Task: estimate the r2SCAN result for LiGe$_{2}$N$_{3}$ (100) in Cmc2$_{1}$ (top layer N, then Ge).
Answer: outward displacement of the outermost N atoms relative to the slab centre 0.02 Å

Task: estimate the r2SCAN result for NbZr$_{4}$C$_{4}$ (101) in I4/m (top layer Zr, then C, Zr and C).
Answer: outward displacement of the outermost Zr atoms relative to the slab centre -0.15 Å

Q: What does r2SCAN give for the (011) surface of Ca3Pt4Si4 in Immm (ending in half a plane of Ca over Ca and Pt)?
A: The outward displacement of the outermost Ca atoms relative to the slab centre is -0.13 Å.

Q: What does r2SCAN give for Cr$_{3}$In$_{2}$O$_{8}$ (100) in C2/m (top layer In, then 2 O)?
A: The outward displacement of the outermost In atoms relative to the slab centre is -0.72 Å.

Task: estimate the r2SCAN result for TaCuS$_{3}$ (102) in Pnma (top layer Cu, then S, S, S, Ta, Ta, S and Cu).
Answer: outward displacement of the outermost Cu atoms relative to the slab centre -0.25 Å

Q: What does r2SCAN+U give for FeBaF$_{4}$ (110) in Cmc2$_{1}$ (top layer F, then Ba)?
A: The outward displacement of the outermost F atoms relative to the slab centre is -0.20 Å.

Task: estimate the r2SCAN result for BiPO$_{4}$ (010) in P2$_{1}$/m (top layer O, then BiPO$_{2}$).
Answer: outward displacement of the outermost O atoms relative to the slab centre -0.03 Å

Q: What does r2SCAN+rVV10 give for the (10-10) surface of La2PdSb2 in P63mc (ending in La (out of La2Sb) over half a plane of Pd2Sb2, LaSb (out of La2Sb) and La2Sb)?
A: The outward displacement of the outermost La atoms relative to the slab centre is -0.27 Å.

Q: What does r2SCAN+rVV10 give for SbAsTe$_{3}$ (201) in C2/m (top layer Te, then Te and As)?
A: The outward displacement of the outermost Te atoms relative to the slab centre is 0.01 Å.

Task: estimate the r2SCAN result for Ga$_{2}$Ir$_{2}$Ba$_{2}$B (20-1) in C2/m (top layer Ga, then Ir).
Answer: outward displacement of the outermost Ga atoms relative to the slab centre -0.01 Å

Q: What does r2SCAN give for the (01-12) surface of MnCN2 in R-3m (ending in N over MnC)?
A: The outward displacement of the outermost N atoms relative to the slab centre is -0.16 Å.

Q: What does r2SCAN give for the (100) surface of Fe3Al2B2 in P2/m (ending in Al over Fe and FeAlB)?
A: The outward displacement of the outermost Al atoms relative to the slab centre is -0.11 Å.

Q: What does r2SCAN+rVV10 give for HgCs$_{3}$Cl$_{5}$ (011) in Pnma (top layer Cl, then Cl and Hg)?
A: The outward displacement of the outermost Cl atoms relative to the slab centre is -0.48 Å.

Q: What does r2SCAN give for the (001) surface of CaC2 in I4/mmm (ending in C over Ca)?
A: The outward displacement of the outermost C atoms relative to the slab centre is -0.13 Å.

Task: estimate the r2SCAN+U result for the (021) surface of Ni3Se4O10Cl2 in C2/m (ending in O (out of SeO) over Se (out of SeO) and NiO2Cl).
Answer: outward displacement of the outermost O atoms relative to the slab centre -0.12 Å

Q: What does r2SCAN give for marcasite-type FeP$_{2}$ (101) in Pnnm (top layer P, then Fe)?
A: The outward displacement of the outermost P atoms relative to the slab centre is -0.13 Å.

Task: estimate the r2SCAN result for Ag$_{2}$PdS$_{2}$O$_{8}$ (011) in P-1 (top layer Ag, then O).
Answer: outward displacement of the outermost Ag atoms relative to the slab centre -0.53 Å

Q: What does r2SCAN+rVV10 give for Y$_{3}$SiTe$_{2}$ (011) in Immm (top layer a half layer of Y, then Te)?
A: The outward displacement of the outermost Y atoms relative to the slab centre is -0.51 Å.

Q: What does r2SCAN+rVV10 give for ScCsCl$_{3}$ (10-10) in P6$_{3}$/mmc (top layer CsCl, then 2 Cl)?
A: The outward displacement of the outermost Cl atoms relative to the slab centre is 0.03 Å and the outward displacement of the outermost Cs atoms relative to the slab centre is -0.23 Å.

Task: estimate the r2SCAN result for the (010) surface of SrCaGe2 in Pmc21 (ending in CaGe over SrGe).
Answer: outward displacement of the outermost Ca atoms relative to the slab centre 0.07 Å and outward displacement of the outermost Ge atoms relative to the slab centre -0.12 Å

Q: What does r2SCAN give for the (101) surface of La2C2Cl in C2/c (ending in La over C2Cl)?
A: The outward displacement of the outermost La atoms relative to the slab centre is -0.19 Å.

Q: What does r2SCAN give for α-Pt$_{3}$Nb (100) (top layer Pt3Nb, then Pt3Nb)?
A: The outward displacement of the outermost Nb atoms relative to the slab centre is -0.16 Å and the outward displacement of the outermost Pt atoms relative to the slab centre is 0.00 Å.

Task: estimate the r2SCAN result for SnCa$_{2}$O$_{2}$S$_{2}$ (20-1) in C2/m (top layer Ca, then O).
Answer: outward displacement of the outermost Ca atoms relative to the slab centre -0.49 Å

Q: What does r2SCAN give for Ir$_{3}$ScB$_{2}$ (11-21) in P6/mmm (top layer a half layer of Ir, then ScIr$_{2}$B$_{2}$)?
A: The outward displacement of the outermost Ir atoms relative to the slab centre is -0.60 Å.

Q: What does r2SCAN give for the (100) surface of Sr2Ga2S5 in Pbca (ending in half a plane of Sr2S2 over Ga, S, S, Ga, S, Sr2S2, S, Ga, S, S, Ga, Sr2S2 and Ga)?
A: The outward displacement of the outermost S atoms relative to the slab centre is 0.01 Å and the outward displacement of the outermost Sr atoms relative to the slab centre is -0.17 Å.

Q: What does r2SCAN give for LaBa$_{5}$O$_{6}$ (001) in C2/m (top layer a half layer of Ba, then 3 O)?
A: The outward displacement of the outermost Ba atoms relative to the slab centre is -0.12 Å.

Q: What does r2SCAN give for the (103) surface of Hf2In in I4/mmm (ending in Hf2In over Hf2In)?
A: The outward displacement of the outermost Hf atoms relative to the slab centre is -0.09 Å and the outward displacement of the outermost In atoms relative to the slab centre is 0.16 Å.

Q: What does r2SCAN give for the (110) surface of YAg2In in Fm-3m (ending in YAg2In over YAg2In)?
A: The outward displacement of the outermost Y atoms relative to the slab centre is 0.05 Å, the outward displacement of the outermost Ag atoms relative to the slab centre is 0.04 Å and the outward displacement of the outermost In atoms relative to the slab centre is -0.04 Å.

Q: What does r2SCAN give for C36 Zn$_{2}$Hf (10-10) in P6$_{3}$/mmc (top layer a half layer of Zn, then Hf$_{2}$Zn$_{3}$)?
A: The outward displacement of the outermost Zn atoms relative to the slab centre is -0.11 Å.

Q: What does r2SCAN give for LiSCN (111) in Pnma (top layer a half layer of N, then C)?
A: The outward displacement of the outermost N atoms relative to the slab centre is -0.37 Å.

Task: estimate the r2SCAN result for Heusler InPd$_{2}$Sc (111) in Fm-3m (top layer a half layer of In, then Pd).
Answer: outward displacement of the outermost In atoms relative to the slab centre -0.11 Å

Task: estimate the r2SCAN result for Zn$_{3}$Cu$_{2}$Sc$_{2}$ (001) in C2/m (top layer Zn, then Sc).
Answer: outward displacement of the outermost Zn atoms relative to the slab centre -0.13 Å